At the r2SCAN meta-GGA level, O substituting for C at the Lomer dislocation in C [Fd-3m] (Burgers vector 1/2⟨110⟩, line along ⟨110⟩, glide plane (001), core structure: 5/7 ring, one defect per 10.1 Å of line) (remark: the crystal between the cell's cores is strongly sheared) shows a distance from O to its nearest atom (at the core, charge 0) of 1.44 Å, a Löwdin charge of O (at the core, charge 0) of -0.31 e, a distance of its best site from the core's centre (charge 0) of 1.9 Å and an excess Voronoi volume of its best site in the clean core (charge 0) of 29.4 %.